Calculated properties

Calculations on the reaction GeH3* → GeH* + H2(g) (elimination from an adsorbed fragment; the group's H leaves with one of its own H atoms) at two bonded surface atoms (Si-GeH3 and Si-H) on Si(110) surface with its remaining dangling bonds terminated by H (1.25 nm² cell) with ωB97M-V//r2SCAN+rVV10 with a CCSD(T) cluster correction (remark: not checked against measurements; a higher saddle may lie on the way; the saddle covers only part of the step; the surface rearranged as it relaxed) yield a ΔE‡ of 1.89 eV and an E_a,rev (from adsorbed products) of 0.49 eV. Calculations on the reaction O-SiH2(NEt2)* → O-SiH3* + EtN=CHMe (β-hydride elimination; following O-H* + SiH2(NEt2)2 → O-SiH2(NEt2)* + HNEt2; the grafted Si is bonded to one O of the surface) on hydroxylated α-cristobalite SiO2(101) with 4.9 single silanols per nm² (1.63 nm² cell) with ωB97M-V//r2SCAN+rVV10 (remark: not checked against measurements; a lower path may exist) yield a ΔE‡ of 2.90 eV and an E_a,rev (from adsorbed products) of 1.50 eV.